First-principles data

- Na4Pt2S2TeSe (space group #8): PBEsol D_calc 5.579 g/cc, mean nearest-neighbour distance 2.600 Å, lattice constant a 8.147 Å, b lattice parameter 8.918 Å, c 7.270 Å, cell angle beta (conventional cell) 122.0 °
- NbSi (space group #221): r2SCAN D_calc 6.459 g/cc, mean nearest-neighbour distance 2.724 Å, lattice constant a 3.145 Å, minimum pair distance r_min around Nb sites 2.724 Å
- In2GaAlSe4 (space group C2): HSE06 D_calc 4.659 g/cc, mean nearest-neighbour distance 2.603 Å, lattice constant a 9.744 Å, b lattice parameter 8.929 Å, c 7.167 Å, cell angle beta (conventional cell) 132.8 °
- SnPbAuBr7 (space group P1): r2SCAN D_calc 5.474 g/cc, mean nearest-neighbour distance 2.674 Å, lattice constant a 4.415 Å, b lattice parameter 6.960 Å, c 11.58 Å, average distance from the Br site to the atoms in its nearest-neighbour shell 2.999 Å
- ordered Hg0.25Cd0.75Te (space group #121): r2SCAN D_calc 6.158 g/cc, mean nearest-neighbour distance 2.840 Å, lattice constant a 6.562 Å, c 13.13 Å, avg. NN distance at the Hg site (4 neighbors) 2.849 Å
- ordered Cd0.25Zn0.75Se (space group #38): r2SCAN D_calc 5.097 g/cc, mean nearest-neighbour distance 2.467 Å, lattice constant a 4.098 Å, b lattice parameter 9.824 Å, c 10.11 Å, avg. NN distance at the Se site (4 neighbors) 2.511 Å
- Lu2N (space group #166): rVV10 D_calc 10.63 g/cc, mean nearest-neighbour distance 2.375 Å, lattice constant a 3.407 Å, c 33.93 Å, avg. NN distance at the Lu site (3 neighbors) 2.375 Å
- Al2Se5 (space group #87): r2SCAN D_calc 4.217 g/cc, mean nearest-neighbour distance 2.453 Å, lattice constant a 7.430 Å, c 6.403 Å, mean separation ⟨d⟩ between aluminum and its 4 closest neighbors 2.416 Å
- K2Se (space group #62): r2SCAN D_calc 2.553 g/cc, mean nearest-neighbour distance 3.266 Å, lattice constant a 8.229 Å, b lattice parameter 5.036 Å, c 9.866 Å, avg. NN distance at the Se site (7 neighbors) 3.316 Å [measured: K2Se (cubic, Fm-3m): density 2.29 g/cm³ (298 K)]
- LaScInN3 (space group #44): HSE06 D_calc 6.307 g/cc, mean nearest-neighbour distance 2.218 Å, lattice constant a 3.557 Å, b lattice parameter 4.453 Å, avg. NN distance at the La site (6 neighbors) 2.564 Å
- kesterite CuAgZnSnS4: r2SCAN D_calc 4.712 g/cc, mean nearest-neighbour distance 2.349 Å, lattice constant a 5.504 Å, c 11.26 Å, avg. NN distance at the Zn site (4 neighbors) 2.359 Å
- A15 Mo3Al (space group Pm-3n): r2SCAN D_calc 8.624 g/cc, mean nearest-neighbour distance 2.548 Å, lattice constant a 4.949 Å, mean separation ⟨d⟩ between aluminum and its 12 closest neighbors 2.767 Å [measured: density 8.619 g/cm³ (X-ray), a = 4.95 Å (A15)]
- La2Zr2O7 (space group #12): r2SCAN D_calc 4.745 g/cc, mean nearest-neighbour distance 2.059 Å, lattice constant a 7.188 Å, b lattice parameter 10.03 Å, c 5.651 Å, cell angle beta (conventional cell) 100.5 ° [measured: La2Zr2O7 (Fd-3m): density 6.05 g/cm³]
- BaCuGa (space group #129): PBEsol (remark: doubtful) D_calc 5.838 g/cc, c 8.115 Å
- CsRb2Na3Sb2 (space group R-3m): HSE06 D_calc 2.922 g/cc, mean nearest-neighbour distance 3.338 Å, lattice constant a 6.778 Å, c 26.41 Å, avg. NN distance at the Sb site (3 neighbors) 3.023 Å
- LiNi7 (space group #225): r2SCAN D_calc 8.302 g/cc, mean nearest-neighbour distance 2.454 Å, lattice constant a 6.940 Å, avg. NN distance at the Li site (12 neighbors) 2.454 Å
- Ta2WSi6 (space group #21): r2SCAN D_calc 9.386 g/cc, mean nearest-neighbour distance 2.548 Å, lattice constant a 4.705 Å, b lattice parameter 8.230 Å, c 6.527 Å, avg. NN distance at the Ta site (10 neighbors) 2.675 Å
- LiIn5 (space group #123): PBEsol D_calc 6.830 g/cc, mean nearest-neighbour distance 3.116 Å, lattice constant a 3.233 Å, c 13.52 Å, avg. NN distance at the Li site (12 neighbors) 3.076 Å
- GaSCl (space group #160): r2SCAN+D3(BJ) D_calc 3.277 g/cc, mean nearest-neighbour distance 2.187 Å, lattice constant a 3.629 Å, avg. NN distance at the Ga site (4 neighbors) 2.267 Å
- CaScAu2Ga2 (space group P-3m1): r2SCAN D_calc 8.505 g/cc, mean nearest-neighbour distance 2.761 Å, lattice constant a 4.473 Å, c 6.968 Å, avg. NN distance at the Ca site (14 neighbors) 3.311 Å
- Rb2KCu3Cl6 (space group C2/m): r2SCAN D_calc 2.200 g/cc, mean nearest-neighbour distance 2.378 Å, lattice constant a 8.642 Å, b lattice parameter 14.98 Å, c 7.714 Å, cell angle beta (conventional cell) 112.0 °
- KCaI2Br (space group #1): HSE06 D_calc 3.179 g/cc, mean nearest-neighbour distance 3.081 Å, lattice constant a 7.947 Å, b lattice parameter 8.041 Å, c 8.939 Å, mean separation ⟨d⟩ between bromine and its 4 closest neighbors 3.211 Å
- magnetite (Fe3O4), uniaxially strained by +1.5% along [001]: r2SCAN D_calc 5.078 g/cc, mean nearest-neighbour distance 1.963 Å, shortest Fe–neighbor distance in the first coordination shell 1.925 Å, first-shell Fe bond distance (max.) 2.076 Å, average transverse strain -0.553 % [measured: unstrained Fe3O4 (Fd-3m): density 5.18 g/cm³ (298 K)]
- Cs2Li4PSb (space group Pmm2): HSE06 D_calc 3.265 g/cc, mean nearest-neighbour distance 2.794 Å, lattice constant a 4.570 Å, b lattice parameter 7.237 Å, c 6.862 Å, avg. NN distance at the P site (6 neighbors) 2.580 Å